Relaxed structures from a DFT study of B on Ga's site at the threading screw (c-type) dislocation in GaN (P63mc)

They can include metastable forms and reference structures, such as a clean host or a free molecule. Learned potentials proposed many of the starting structures, and made any amorphous part.

The defect in the dipole's cell (BGa335N336), relaxed in r2SCAN:
672
Lattice="17.5781 -19.2567 2.5678 20.6375 19.2567 -2.5087 0 0 10.3674" pbc="T T T"
N 15.378 13.314 -1.393
N 16.964 10.544 -1.338
N 23.313 10.562 -1.298
N 24.897 13.325 -1.286
N 20.137 10.557 -1.239
N 18.543 13.321 -1.184
N 21.722 13.325 -1.155
N 23.295 16.091 -0.984
Ga 13.75 8.709 -0.92
Ga 26.519 8.725 -0.879
N 20.117 16.086 -0.938
Ga 15.343 11.466 -0.802
Ga 15.343 5.956 -0.659
Ga 24.915 5.984 -0.67
Ga 16.938 8.712 -0.683
Ga 23.327 8.727 -0.662
Ga 24.926 11.473 -0.726
Ga 20.132 8.721 -0.595
Ga 18.533 11.467 -0.615
Ga 21.73 11.471 -0.592
Ga 16.93 14.217 -0.565
Ga 18.537 5.968 -0.509
Ga 21.728 5.978 -0.51
Ga 20.126 14.214 -0.453
Ga 23.323 14.219 -0.503
Ga 16.949 3.216 -0.328
Ga 20.137 3.225 -0.279
Ga 23.313 3.237 -0.345
N 4.257 3.241 -0.249
Ga 18.517 16.953 -0.225
Ga 21.706 16.962 -0.216
Ga 12.198 0.462 0.02
Ga 15.382 0.467 -0.01
Ga 18.565 0.47 0.001
Ga 21.741 0.479 0.007
Ga 24.903 0.497 -0.025
N 32.832 3.221 -0.014
N 7.5 3.232 0.058
N 9.266 0.387 0.235
Ga 2.644 2.287 0.236
Ga 23.382 -2.268 0.37
Ga 5.835 2.287 0.354
Ga 34.479 2.253 0.395
N 28.273 -3.152 0.465
Ga 13.823 -2.286 0.48
N 31.228 5.95 0.495
N 9.056 5.955 0.499
Ga 26.569 -2.251 0.587
Ga 31.279 2.363 0.693
N 29.551 3.219 0.725
N 10.622 8.711 0.691
N 29.657 8.721 0.746
Ga 24.98 -5.017 0.771
N 8.949 -3.152 0.778
N 10.741 3.218 0.806
N 7.432 -5.933 0.924
Ga 12.243 -5.028 0.908
Ga 10.634 -2.247 0.938
Ga 9.055 2.386 0.872
Ga 7.399 5.035 0.87
Ga 32.888 5.025 0.862
N 12.223 5.951 0.969
N 28.063 5.962 0.952
N 13.793 8.707 1.036
Ga 10.652 -7.779 1.145
Ga 26.572 -7.773 1.071
N 31.377 -3.149 1.143
Ga 8.989 7.785 1.145
N 26.486 8.727 1.077
Ga 28.158 -4.986 1.166
N 15.389 11.457 1.152
N 24.9 11.493 1.229
N 5.816 -3.169 1.32
N 26.483 3.17 1.344
N 15.37 5.928 1.298
N 24.9 5.954 1.285
N 16.962 8.698 1.271
N 23.313 8.721 1.292
N 18.551 11.475 1.339
Ga 29.74 -7.777 1.439
Ga 9.064 -4.99 1.366
N 13.799 3.141 1.437
Ga 10.585 5.029 1.388
Ga 29.707 5.044 1.374
N 18.548 5.94 1.447
N 21.726 5.951 1.445
N 20.136 8.713 1.359
N 21.725 11.482 1.361
N 16.972 14.242 1.39
Ga 7.48 -7.778 1.504
N 34.517 -3.162 1.53
Ga 29.739 -2.18 1.513
Ga 12.165 7.794 1.533
N 20.137 14.239 1.5
N 23.31 14.251 1.451
N 16.968 3.17 1.629
N 23.323 3.184 1.612
Ga 28.112 7.804 1.562
Ga 13.755 10.548 1.642
Ga 31.324 -5.018 1.674
N 7.165 -0.375 1.665
N 28.263 0.358 1.687
N 20.147 3.182 1.677
Ga 26.522 10.563 1.723
N 18.547 16.994 1.727
N 21.714 17 1.738
Ga 5.878 -5.036 1.789
N 4.169 -0.394 1.81
N 32.865 -0.368 1.836
Ga 26.52 5.049 1.829
Ga 15.345 7.791 1.838
Ga 15.361 13.274 1.841
Ga 7.399 -2.256 1.892
N 1.028 -0.412 1.863
N 36.068 -0.413 1.944
N 15.41 0.396 1.946
N 24.971 0.41 1.936
Ga 28.1 2.279 1.873
Ga 13.751 5.032 1.867
Ga 24.926 7.809 1.855
Ga 16.945 10.539 1.893
Ga 23.331 10.56 1.932
Ga 24.929 13.316 1.942
N 29.583 -0.258 2.002
N 12.25 0.291 1.975
N 18.583 0.42 1.957
N 21.768 0.425 1.964
Ga 18.54 7.798 1.998
Ga 21.733 7.808 2.004
Ga 20.135 10.553 1.991
Ga 18.535 13.299 2.046
Ga 12.23 2.221 2.053
Ga 16.946 5.046 2.096
Ga 23.33 5.059 2.086
Ga 21.732 13.303 2.074
Ga 4.252 -2.282 2.193
Ga 32.895 -2.285 2.156
N 2.629 2.349 2.191
Ga 20.139 5.054 2.162
Ga 23.324 16.055 2.243
N 15.413 -16.028 2.317
N 18.623 -16.022 2.255
N 17.012 -2.338 2.275
N 20.203 -2.327 2.255
N 23.406 -2.326 2.329
Ga 8.807 0.344 2.309
Ga 15.378 2.29 2.316
Ga 24.926 2.306 2.278
N 5.812 2.379 2.303
Ga 20.127 16.042 2.291
N 13.834 -2.363 2.432
Ga 18.558 2.301 2.394
Ga 21.742 2.307 2.392
N 34.455 2.332 2.353
N 17.009 -13.29 2.505
N 20.219 -13.284 2.51
N 18.609 -5.073 2.48
N 21.808 -5.065 2.525
N 18.611 -10.55 2.605
N 17.009 -7.817 2.628
N 20.212 -7.808 2.612
N 15.415 -5.084 2.582
N 26.64 -2.362 2.562
Ga 2.607 0.46 2.595
Ga 5.722 0.473 2.586
N 13.795 -13.296 2.652
N 23.43 -13.287 2.689
N 15.404 -10.558 2.684
N 21.818 -10.546 2.68
N 23.413 -7.802 2.748
N 25.006 -5.055 2.726
Ga 17.001 -0.454 2.696
Ga 26.562 -0.455 2.718
Ga 20.176 -0.447 2.696
Ga 23.364 -0.437 2.718
Ga 34.47 0.43 2.704
Ga 37.66 0.45 2.679
Ga 31.363 0.547 2.659
N 31.255 2.435 2.652
Ga 17.031 -16.976 2.811
N 13.81 -7.823 2.796
Ga 13.844 -0.46 2.751
N 8.969 2.271 2.827
N 7.428 5.062 2.824
N 32.857 5.074 2.814
N 12.199 -10.548 2.915
N 25.019 -10.548 2.911
N 12.231 -5.096 2.861
N 10.679 -2.424 2.898
N 26.603 -7.796 3.026
Ga 18.612 -3.203 2.973
Ga 21.798 -3.192 3.005
Ga 4.211 3.213 2.977
Ga 15.428 -14.229 3.129
Ga 18.616 -14.221 3.062
Ga 21.801 -14.219 3.146
N 10.61 -7.779 3.103
N 28.202 -5.065 3.122
Ga 15.441 -3.213 3.064
Ga 10.717 -0.537 3.107
N 9.036 7.772 3.103
Ga 17.021 -11.473 3.238
Ga 20.206 -11.465 3.238
Ga 17.025 -5.964 3.201
Ga 20.207 -5.953 3.176
Ga 24.994 -3.172 3.174
Ga 15.431 -8.725 3.342
Ga 18.615 -8.714 3.254
Ga 21.798 -8.707 3.318
Ga 23.389 -5.943 3.302
N 9.011 -4.997 3.327
Ga 7.383 3.182 3.27
Ga 32.9 3.195 3.252
N 29.641 5.02 3.322
Ga 13.832 -11.476 3.39
Ga 23.389 -11.465 3.399
N 29.787 -7.788 3.396
Ga 13.852 -5.98 3.383
Ga 12.301 -3.244 3.364
N 10.631 4.975 3.35
Ga 24.977 -8.708 3.531
N 7.435 -7.761 3.462
N 29.916 -2.461 3.469
N 12.207 7.76 3.491
N 28.07 7.787 3.518
Ga 12.24 -8.713 3.574
Ga 26.559 -5.948 3.592
N 31.414 -5.066 3.625
N 13.792 10.541 3.599
Ga 10.653 -11.474 3.692
Ga 10.656 -5.94 3.729
N 5.846 -4.985 3.748
Ga 28.184 -3.237 3.679
Ga 8.984 5.931 3.723
Ga 31.301 5.938 3.721
N 26.488 10.559 3.679
N 27.967 2.286 3.812
N 13.796 4.99 3.824
N 26.459 5.047 3.781
N 15.376 7.772 3.794
N 24.894 7.803 3.809
N 16.961 10.549 3.846
N 15.371 13.324 3.793
Ga 9.065 -8.702 3.909
Ga 28.152 -8.705 3.862
N 7.43 -2.175 3.851
Ga 29.657 3.195 3.95
Ga 10.576 8.709 3.918
N 20.132 10.562 3.944
N 23.311 10.564 3.886
N 24.896 13.325 3.898
Ga 29.748 -5.955 4.024
Ga 9.081 -3.17 3.982
N 12.243 2.178 3.998
Ga 10.568 3.143 3.999
N 23.301 5.042 4.039
N 18.549 7.788 3.951
N 21.721 7.8 3.957
Ga 29.706 8.711 3.975
N 18.533 13.335 4
N 21.718 13.327 4.029
N 4.257 -2.236 4.149
N 32.984 -2.238 4.11
Ga 29.704 -0.68 4.117
N 16.964 5.017 4.051
N 20.135 5.032 4.115
Ga 7.479 -5.935 4.151
N 24.866 2.282 4.229
Ga 12.156 5.939 4.196
Ga 28.107 5.964 4.182
N 20.109 16.09 4.247
N 23.293 16.091 4.2
N 15.38 2.249 4.27
N 18.552 2.267 4.348
N 21.718 2.277 4.345
Ga 13.75 8.711 4.264
Ga 26.521 8.723 4.306
Ga 31.38 -3.28 4.389
Ga 15.341 11.474 4.383
Ga 5.898 -3.179 4.544
N 2.648 0.5 4.547
N 5.852 0.534 4.519
Ga 15.342 5.957 4.524
Ga 24.916 5.988 4.515
Ga 16.937 8.715 4.5
Ga 23.326 8.729 4.522
Ga 24.925 11.473 4.458
N 20.144 -0.484 4.649
N 31.308 0.389 4.608
N 37.674 0.489 4.632
Ga 26.491 3.259 4.578
Ga 20.13 8.725 4.588
Ga 18.528 11.476 4.567
Ga 21.728 11.473 4.591
Ga 16.917 14.243 4.613
N 13.773 -0.511 4.707
N 16.97 -0.492 4.651
N 23.288 -0.482 4.668
N 26.346 -0.504 4.658
N 34.478 0.466 4.675
Ga 13.742 3.204 4.66
Ga 18.536 5.97 4.675
Ga 21.727 5.981 4.674
Ga 20.122 14.218 4.731
Ga 23.321 14.22 4.68
N 17.018 -16.921 4.766
Ga 34.509 -3.21 4.758
Ga 23.315 3.243 4.838
N 18.592 -3.23 4.928
Ga 7.509 -0.405 4.904
Ga 27.941 0.512 4.871
N 4.257 3.241 4.934
Ga 16.948 3.217 4.856
Ga 20.135 3.228 4.905
N 18.611 -14.177 5.016
N 15.388 -3.236 5.021
N 21.793 -3.225 4.961
Ga 4.262 -0.451 5.043
Ga 18.507 16.963 4.957
Ga 21.704 16.963 4.967
N 15.411 -14.185 5.083
N 21.808 -14.167 5.1
N 20.208 -5.966 5.131
N 24.998 -3.223 5.132
Ga 1.061 -0.463 5.09
Ga 32.867 -0.485 5.143
N 10.465 -0.408 5.088
N 17.009 -11.446 5.192
N 20.212 -11.439 5.191
N 18.609 -8.706 5.207
N 17.002 -5.972 5.155
Ga 36.087 -0.478 5.157
Ga 12.196 0.462 5.204
Ga 15.38 0.468 5.174
Ga 18.558 0.471 5.185
Ga 21.721 0.482 5.192
Ga 24.854 0.506 5.162
N 7.5 3.232 5.241
N 32.816 3.173 5.188
N 13.807 -11.45 5.346
N 15.404 -8.711 5.296
N 21.815 -8.705 5.272
N 13.794 -5.97 5.34
N 23.414 -5.965 5.258
N 12.165 -3.211 5.328
N 23.415 -11.447 5.353
N 9.265 0.388 5.418
Ga 2.643 2.287 5.419
Ga 15.43 -16.065 5.535
Ga 18.613 -16.051 5.483
N 12.199 -8.711 5.53
N 25.017 -8.716 5.487
Ga 17.002 -2.286 5.504
Ga 20.187 -2.28 5.482
Ga 5.835 2.287 5.537
N 10.609 -11.474 5.649
N 26.614 -5.96 5.551
N 28.212 -3.193 5.625
Ga 23.37 -2.266 5.554
Ga 34.476 2.262 5.581
Ga 17.019 -13.306 5.733
Ga 20.201 -13.296 5.739
N 10.591 -5.943 5.689
Ga 18.607 -5.037 5.71
Ga 13.822 -2.285 5.664
N 31.234 5.943 5.676
N 9.056 5.956 5.683
Ga 18.611 -10.546 5.835
N 28.201 -8.719 5.82
Ga 20.204 -7.789 5.842
Ga 15.424 -5.042 5.812
Ga 21.794 -5.03 5.755
Ga 26.544 -2.244 5.777
Ga 31.3 2.023 5.839
Ga 13.841 -13.307 5.888
Ga 23.383 -13.299 5.915
Ga 15.426 -10.552 5.916
Ga 21.796 -10.542 5.91
N 9.021 -8.709 5.865
Ga 17.018 -7.795 5.859
N 29.665 3.126 5.911
N 10.622 8.713 5.874
N 29.662 8.715 5.931
Ga 13.833 -7.797 6.026
Ga 23.39 -7.785 5.977
N 29.792 -5.937 5.982
Ga 24.974 -5.019 5.953
N 8.948 -3.152 5.962
N 10.741 3.218 5.99
Ga 32.869 4.972 6.024
Ga 12.241 -10.553 6.143
Ga 24.982 -10.55 6.139
N 7.431 -5.932 6.108
Ga 12.242 -5.028 6.092
Ga 10.634 -2.247 6.122
Ga 9.055 2.387 6.055
Ga 7.399 5.035 6.054
N 28.086 5.933 6.136
N 12.223 5.952 6.153
N 13.792 8.709 6.22
Ga 10.651 -7.777 6.329
Ga 26.567 -7.779 6.256
N 31.365 -3.124 6.318
Ga 8.989 7.786 6.329
N 26.494 8.717 6.261
N 15.388 11.458 6.336
Ga 28.139 -4.997 6.357
N 24.904 11.489 6.413
Ga 9.064 -4.99 6.55
N 5.815 -3.169 6.504
N 26.5 3.171 6.53
Ga 29.732 4.965 6.508
N 15.37 5.928 6.482
N 24.906 5.951 6.47
N 16.962 8.698 6.455
N 20.137 8.711 6.542
N 23.316 8.719 6.476
N 18.553 11.47 6.52
N 21.727 11.48 6.545
Ga 29.74 -7.773 6.622
N 13.799 3.141 6.621
Ga 10.585 5.029 6.572
N 18.548 5.94 6.63
N 21.727 5.951 6.629
N 16.981 14.228 6.565
N 23.312 14.249 6.635
Ga 7.479 -7.777 6.688
N 34.482 -3.116 6.717
Ga 29.673 -2.194 6.658
Ga 12.164 7.795 6.717
Ga 28.123 7.782 6.736
N 20.141 14.237 6.684
N 7.165 -0.375 6.848
N 28.1 0.332 6.828
N 16.967 3.17 6.813
N 23.325 3.186 6.794
Ga 13.754 10.55 6.826
Ga 31.32 -4.996 6.861
N 20.146 3.183 6.861
Ga 26.526 10.556 6.905
N 18.555 16.995 6.91
N 21.719 17 6.921
Ga 5.877 -5.035 6.973
N 1.03 -0.411 7.045
N 4.17 -0.394 6.994
Ga 28.141 2.256 7.016
Ga 26.53 5.042 7.01
Ga 15.344 7.791 7.022
Ga 24.93 7.806 7.038
Ga 15.36 13.277 7.02
Ga 7.398 -2.256 7.075
N 36.073 -0.406 7.116
N 29.394 -0.304 7.051
N 15.408 0.396 7.13
N 18.579 0.42 7.141
N 21.756 0.426 7.149
N 24.937 0.415 7.123
Ga 13.751 5.033 7.05
Ga 16.945 10.539 7.075
Ga 23.334 10.558 7.115
Ga 24.931 13.313 7.125
N 32.781 -0.229 7.219
N 12.249 0.291 7.159
Ga 12.23 2.221 7.237
Ga 18.54 7.797 7.181
Ga 21.735 7.807 7.187
Ga 20.137 10.55 7.174
Ga 18.542 13.289 7.227
Ga 16.946 5.046 7.28
Ga 20.14 5.054 7.346
Ga 23.333 5.059 7.269
Ga 21.734 13.302 7.258
N 18.622 -16.024 7.437
Ga 4.251 -2.282 7.376
N 20.2 -2.327 7.439
Ga 32.855 -2.217 7.373
N 2.636 2.349 7.375
Ga 23.327 16.054 7.426
N 15.415 -16.035 7.489
N 17.01 -2.338 7.459
N 23.401 -2.324 7.514
Ga 8.808 0.344 7.492
Ga 15.378 2.29 7.5
Ga 24.932 2.309 7.453
N 5.814 2.379 7.487
N 34.522 2.361 7.534
Ga 20.133 16.041 7.473
N 13.833 -2.363 7.616
Ga 18.558 2.301 7.578
Ga 21.743 2.309 7.574
N 17.007 -13.293 7.688
N 20.218 -13.285 7.694
N 18.609 -5.074 7.664
N 21.807 -5.065 7.709
N 31.52 2.033 7.718
N 13.789 -13.31 7.845
N 18.61 -10.551 7.789
N 17.007 -7.819 7.812
N 20.211 -7.809 7.796
N 15.415 -5.085 7.766
N 26.631 -2.341 7.755
Ga 2.609 0.46 7.778
Ga 5.722 0.473 7.77
N 23.431 -13.286 7.873
N 15.4 -10.563 7.87
N 21.818 -10.546 7.864
N 23.413 -7.8 7.932
N 25.006 -5.052 7.909
Ga 13.843 -0.46 7.935
Ga 16.999 -0.454 7.881
Ga 20.171 -0.446 7.881
Ga 23.351 -0.435 7.903
Ga 26.542 -0.429 7.908
Ga 34.527 0.474 7.901
Ga 37.669 0.454 7.861
Ga 17.03 -16.976 7.992
N 13.81 -7.825 7.98
N 12.231 -5.097 8.045
N 8.97 2.27 8.011
N 32.836 5.037 7.987
N 7.428 5.062 8.008
N 12.199 -10.553 8.1
N 25.02 -10.545 8.095
N 10.679 -2.425 8.082
B 31.874 0.707 8.129
Ga 18.615 -14.222 8.245
N 26.605 -7.787 8.212
Ga 15.44 -3.214 8.248
Ga 18.61 -3.204 8.157
Ga 21.796 -3.192 8.189
Ga 4.215 3.214 8.161
Ga 15.425 -14.236 8.312
Ga 21.8 -14.219 8.33
N 10.61 -7.781 8.287
N 28.204 -5.033 8.32
Ga 10.717 -0.538 8.291
N 9.036 7.772 8.287
Ga 17.019 -11.475 8.421
Ga 20.206 -11.465 8.422
Ga 18.614 -8.715 8.438
Ga 17.025 -5.966 8.385
Ga 20.206 -5.953 8.36
Ga 24.998 -3.169 8.354
Ga 32.911 3.158 8.379
Ga 15.429 -8.729 8.526
Ga 21.799 -8.706 8.502
Ga 23.39 -5.942 8.485
N 9.011 -4.998 8.511
Ga 12.301 -3.245 8.547
Ga 7.385 3.182 8.454
N 10.631 4.975 8.534
N 29.642 5.006 8.479
Ga 13.827 -11.488 8.574
Ga 23.389 -11.463 8.582
N 7.437 -7.764 8.646
N 29.786 -7.784 8.579
Ga 13.852 -5.981 8.567
N 29.942 -2.418 8.62
Ga 24.98 -8.703 8.714
N 12.207 7.759 8.675
N 28.071 7.788 8.695
Ga 12.239 -8.717 8.757
Ga 26.564 -5.934 8.777
N 31.411 -5.058 8.811
N 13.792 10.538 8.782
Ga 10.654 -11.49 8.876
Ga 10.656 -5.942 8.912
N 5.848 -4.986 8.931
Ga 28.222 -3.186 8.868
Ga 29.844 -0.52 8.949
Ga 8.984 5.932 8.907
Ga 31.299 5.921 8.902
N 26.49 10.558 8.861
Ga 28.153 -8.702 9.045
N 7.431 -2.176 9.034
N 27.922 2.23 8.976
N 13.797 4.99 9.008
N 26.462 5.036 8.969
N 15.377 7.77 8.977
N 24.896 7.8 8.993
Ga 9.066 -8.707 9.091
N 18.551 7.785 9.135
N 21.723 7.796 9.141
Ga 10.576 8.709 9.101
Ga 29.748 -5.95 9.203
Ga 9.081 -3.171 9.166
N 12.243 2.178 9.182
Ga 10.569 3.142 9.183
Ga 29.439 3.283 9.214
N 16.965 5.016 9.235
N 23.302 5.037 9.223
Ga 29.708 8.709 9.157
Ga 7.48 -5.938 9.334
N 33.006 -2.29 9.301
N 4.259 -2.236 9.332
N 20.136 5.029 9.299
N 24.855 2.27 9.407
Ga 12.156 5.939 9.38
Ga 28.091 5.982 9.365
N 31.508 0.4 9.515
N 15.381 2.248 9.454
N 18.553 2.265 9.532
N 21.719 2.273 9.528
Ga 31.362 -3.267 9.571
Ga 5.899 -3.18 9.728
N 2.654 0.5 9.73
N 5.854 0.534 9.702
N 16.974 -0.492 9.835
N 20.156 -0.484 9.835
N 34.533 0.485 9.849
N 37.688 0.491 9.815
Ga 13.742 3.203 9.843
Ga 26.467 3.237 9.758
N 17.037 -16.918 9.949
Ga 34.534 -3.241 9.938
N 13.775 -0.511 9.891
N 23.322 -0.481 9.857
N 26.443 -0.485 9.879
N 18.596 -3.229 10.112
N 21.802 -3.224 10.146
Ga 7.51 -0.406 10.087
Ga 28.105 0.433 10.081
N 18.613 -14.174 10.2
N 15.39 -3.237 10.204
Ga 4.265 -0.452 10.227
Ga 32.944 -0.547 10.249
N 15.418 -14.176 10.267
N 21.809 -14.165 10.284
N 17.003 -5.972 10.339
N 20.21 -5.965 10.315
N 25.016 -3.22 10.315
Ga 1.069 -0.464 10.274
N 10.466 -0.408 10.271
N 17.01 -11.442 10.374
N 20.213 -11.437 10.375
N 18.61 -8.704 10.391
N 23.419 -5.962 10.442
Ga 36.109 -0.478 10.353
N 13.801 -11.462 10.529
N 23.416 -11.445 10.537
N 15.402 -8.715 10.48
N 21.817 -8.703 10.456
N 13.794 -5.972 10.524
N 12.166 -3.212 10.511
Ga 15.463 -16.05 10.727
Ga 18.624 -16.049 10.667
N 12.198 -8.716 10.714
N 25.021 -8.711 10.671
N 26.626 -5.947 10.736
Ga 17.004 -2.286 10.687
Ga 20.192 -2.281 10.666
N 10.608 -11.489 10.835
Ga 17.022 -13.298 10.918
Ga 20.203 -13.293 10.923
N 10.591 -5.944 10.872
Ga 18.608 -5.038 10.893
Ga 21.797 -5.029 10.938
Ga 18.611 -10.544 11.019
N 9.022 -8.712 11.048
N 28.202 -8.719 11.003
Ga 17.017 -7.797 11.042
Ga 20.205 -7.787 11.026
Ga 15.424 -5.043 10.996
Ga 13.83 -13.325 11.059
Ga 23.384 -13.298 11.099
Ga 15.422 -10.558 11.097
Ga 21.798 -10.54 11.093
Ga 13.832 -7.8 11.21
Ga 23.392 -7.784 11.161
N 29.798 -5.944 11.161
Ga 12.239 -10.559 11.326
Ga 24.983 -10.547 11.322
